Calculated properties

formula & space group & system & functional & remark & isotropic ¹³⁹La hyperfine coupling a [MHz] & axial ¹³⁹La hyperfine coupling b (A∥ = a + 2b) [MHz] \\
\hline
hexagonal lanthanum sesquioxide & - & $\mathrm{Al_{La}}$, charge -1, spin 1/2, about Cs symmetry, nucleus: La with 7 O at 2.35 to 2.70 Å, 8.62 Å from the atom with the most spin & DD-PBE0 on HSE06 geometries & hardly checked against measurements for such a metal; the cell is far too small for this state; the orbital term is left out, and may be large; the isotropic part lacks core polarization & 13.7 & -0.26 \\
alpha-aluminum(III) oxide & R$\bar{3}$c & $\mathrm{La_{Al}}$-$\mathrm{Y_{Al}}$ complex, charge +1, spin 1/2, about C1 symmetry, nucleus: La with 10 O at 2.15 to 3.01 Å, part of the defect, 4.1 Å from the atom with the most spin & PBEsol on HSE06 geometries & the isotropic part lacks core polarization & -6.73 & 72.2 \\